PET-OMat-S (machine-learned potential) gives Pd9Ag2Au (space group P-3m1, #164) a bulk modulus of 152 GPa.

HSE06 predicts that SrPdP (space group P63/mmc) has a bulk modulus of 79 GPa.

PET-OMAD-S (machine-learned potential) predicts that InAlPSb (space group P222_1, #17) has a bulk modulus of 57 GPa.

r2SCAN+D3(BJ) predicts that TaTi2S5Se (space group P3m1) has a bulk modulus of 48 GPa.

PET-OMAD-S (machine-learned potential) predicts that RbNaSc2S4 (space group P-6m2, #187) has a bulk modulus of 52 GPa.

PBEsol gives Ti2Mo3WC3 (space group P3m1) a bulk modulus of 254 GPa.

PBEsol predicts that SrGa4S7 (space group C2/c, #15) has a bulk modulus of 38 GPa.

PBEsol gives Ga2AlBAs4 (space group R3m, #160) a bulk modulus of 79 GPa.

PBEsol predicts that LaYPS (space group R3m) has a bulk modulus of 89 GPa.

r2SCAN predicts that IrPdSi (space group F-43m) has a bulk modulus of 229 GPa.

PET-OMat-S (machine-learned potential) gives MgZn5Se4Te2 (space group P3m1, #156) a bulk modulus of 48 GPa.

PBEsol gives Ba2AgCuAs2 (space group P-6m2) a bulk modulus of 56 GPa.

SOGGA11 predicts that SnGeHfO6 (space group P312) has a bulk modulus of 181 GPa.

MACE-MPA-0 (machine-learned potential) predicts that Zn2HfSnO6 (space group R3) has a bulk modulus of 152 GPa.

PBEsol predicts that BaCaS2O8 (space group R-3) has a bulk modulus of 51 GPa.

B3LYP gives CuMn2InTe4 (space group I-42m, #121) a bulk modulus of 37 GPa.